Computed values

Task: estimate the DFT-r2SCAN result for a Zn atom (bonded to 4 O; 2.92 Å from the defect) at an O vacancy holding one H (charge -1; as H on metal; the missing O was bonded to 2 Ga and 1 Zn; nearest metals Ga at 1.6 Å, Zn at 2.0 Å, Ga at 2.9 Å, Zn at 3.0 Å and Zn at 3.3 Å) in amorphous GaZnO_x (Ga/Zn = 1/5) (remark: not checked against measurements; a learned potential made the glass; metals trap two of the electrons, and in HSE06 such forms are almost never as stable as charge +1; without the cell's charged background, about 0.2 eV higher per unit of positive charge; with the core hole its sign may differ).
Answer: Zn 1s binding energy shift without final-state effects, relative to the Zn average in the defect-free film 0.63 eV and Zn 1s binding energy shift without final-state effects, relative to the same atom in the absence of the defect 0.20 eV

Q: What does harmonic transition-state theory on optB88-vdW//rev-vdW-DF2 give for the surface reaction Al(CH₃)₃F_ads → Al(CH₃)₂F_ads + CH₃_ads over Mo(321) (remark: the same calculation in rev-vdW-DF2 missed its lab check on barriers; a bond is so stretched that an adsorbate may be little more than its pieces)?
A: The log10 of the rate constant of the forward reaction in s⁻¹ at 200 °C is 12.7, the log10 of the rate constant of the forward reaction in s⁻¹ at 300 °C is 12.8 and the log10 of the rate constant of the forward reaction in s⁻¹ at 400 °C is 12.8.

Q: What does RPBE//rev-vdW-DF2 give for the dissociation of adsorbed RhCl₃ into adsorbed RhCl₂ and Cl on Si-precovered Rh(111) (9.9 Si atoms per nm²) (cell cross-section 1.01 nm^2) (remark: the clean surface's value is doubtful)?
A: The E_TS(covered) − E_TS(clean), both relative to the gas phase is -2.44 eV.

Task: estimate the HSE06 on r2SCAN geometries result for an In atom (bonded to 4 O and 1 H; to 5 O without the defect; 1.86 Å from the defect) at interstitial H (charge -1; as H on metal; nearest metals In at 1.8 Å, In at 1.9 Å, In at 3.1 Å, In at 3.3 Å and Ga at 3.4 Å) in amorphous 3:1:1 indium-gallium-zinc oxide (remark: such values missed their lab check, which had only other elements; a learned potential made the glass; usually not the lowest form at this charge).
Answer: ¹¹⁵In NQCC (C_Q) -223 MHz

Q: What does r2SCAN on r2SCAN+rVV10 geometries give for a C atom (in C9H24HfN3; bonded to 3 H and N; C-N 1.45 Å; one of 2 alike) of reacted Hf(NEtMe)4 (split into C9H24HfN3 (on Al and N) and C3H8N (on Al)) on clean (101̄0) surface of AlN (0.59 nm⁻² coverage) (remark: other products may be lower)?
A: The ground-state Bader charge of C is 0.44 e, the final-state Bader charge of C, including the core-hole charge is -0.75 e, the change in adsorbate Bader electron population from the ground state to the core-hole state (overestimates electron transfer) is 0.22 and the full span of initial-state C 1s XPS shifts within the set of like atoms (highest − lowest) is 0.55 eV.

Task: estimate the HISS result for a substitutional fluorine impurity at the oxygen site in hexagonal germanium(IV) oxide (N↑ − N↓ equivalent to 0 μB at q = +1 and 1 μB at q = 0) (remark: one charge is never the lowest (negative U); one vibration describes it poorly; such values missed their lab check).
Answer: Huang-Rhys parameter for charge state +1, from the relaxed geometry of charge state 0 92, effective phonon energy ħΩ in charge state +1, along the +1/0 configuration coordinate 27 meV, effective phonon energy ħΩ in charge state 0, along the +1/0 configuration coordinate 22 meV and 0 K emission peak width (FWHM) for capture of a VBM hole by the 0 charge state 0.57 eV

Task: estimate the HSE06 on r2SCAN geometries result for an O atom (bonded to 1 In, 1 Ga and 2 Zn; 3.76 Å from the defect) at interstitial H (charge +1; as a hydroxyl; nearest metals Ga at 2.4 Å, Zn at 2.5 Å, Ga at 3.2 Å, Ga at 3.3 Å and In at 3.4 Å) in melt-quenched amorphous InGaZnO₄ (quench rate 270 K/ps) (remark: such values missed their lab check; a learned potential made the glass).
Answer: ¹⁷O QCC (C_Q) 2.74 MHz

Task: estimate the DFT-PBEsol result for the band of the skeletal bend at N bonded to two C and two Ir (mixed with the skeletal bend at Ir bonded to 9 Ir and N; the 3rd highest in wavenumber of 3 such; one mode per cell) at the reacting site before the step NMe2* + H* → HNMe2 (earlier: HNMe2 dissociates at a bond to H) on bare Ir(111) (1.0 nm² cell) (remark: such values missed their lab check in r2SCAN+rVV10).
Answer: wave number (harmonic) 335 cm⁻¹

Q: What does HSE06 on r2SCAN+rVV10 geometries give for HfO₂ with the monoclinic P21/c structure, Sc acceptors on 6.25% of the cation sublattice, O-site vacancies (1.56%) providing charge compensation (epitaxially strained to the (001) plane of the polar phase at +3% biaxial strain, in its own lowest-energy orientation, single Hf₃₀Sc₂O₆₃ SQS) (remark: not checked against measurements)?
A: The highest occupied level relative to that of the polar Pca2_1 film, aligned at the anions is 0.08 eV and the CBM position referenced to the CBM of the polar Pca21 film, using anion alignment is 0.21 eV.

Q: What does r2SCAN ΔSCF on r2SCAN+rVV10 geometries give for a C atom (in a molecule with no bond to the surface; bonded to 3 H and O; 3.7 Å above the adsorbate-free surface's top heavy atom; one of 3 alike) of intact adsorbed Hf(OMe)4 on Ru(0001), with a full layer of H in fcc hollows (coverage 0.99 per nm²) (remark: its lab check passed, but had no case like this; the hole is probably overscreened in this small cell)?
A: The E_B(C 1s) (E_F = 0, calibrated to one experimental line) is 285.97 eV.

Task: estimate the rev-vdW-DF2 result for an ordered monolayer of the sulfonic acid C10H5F17O3S (R-SO3H → RSO3* + H*, R = 1H,1H,2H,2H-perfluorodecyl, H* on a surface anion) on rutile TiO₂, clean (110) surface (remark: this kind of calculation missed its lab check; sensitive to the slab's thickness).
Answer: most stable coverage by energy per molecule (among 2.09, 2.61 and 3.49) 2.09 molecules/nm²

Q: What does HISS give for N on O's site with added H near the interface of amorphous Al2O3 on amorphous InGa3Zn2O8 (0.2 Å into the amorphous InGa3Zn2O8 from interface 1) (remark: one site in one model; a metastable level in HSE06; the passivant doesn't stay bonded at the defect; a nearby site is lower; a lower state of another sort isn't counted; includes a wider rearrangement of the stack; an unsure charge correction; its depth differs with its charge; the same calculation in HSE06 missed its lab check)?
A: The ε(+4/+3) − E_VBM, a-InGa₃Zn₂O₈ is 2.56 eV.